Formula & Symmetry & Functional & Result \\
\hline
Hf-Mn-Ni compound Hf5Mn4Ni & P4/mmm & DFT (r2SCAN) & average Bader charge of Hf 1.07 e; average Bader charge of Mn -1.01 e; average Bader charge of Ni -1.32 e \\
Cr-Mn-Pd compound CrMnPd6 & P4/mmm & DFT (r2SCAN) & average Bader charge of Cr 1.03 e; average Bader charge of Mn 0.97 e; average Bader charge of Pd -0.33 e \\
AuYSrTeSe2 & Cmcm & r2SCAN+rVV10 & average Bader charge of Sr 1.51 e; average Bader charge of Y 1.93 e; average Bader charge of Au -0.40 e; average Bader charge of Te -0.85 e; average Bader charge of Se -1.10 e \\
titanium manganese silicide TiMnSi2 & Pbam & DFT (r2SCAN) & average Bader charge of Ti 1.37 e; average Bader charge of Mn -0.13 e; average Bader charge of Si -0.62 e \\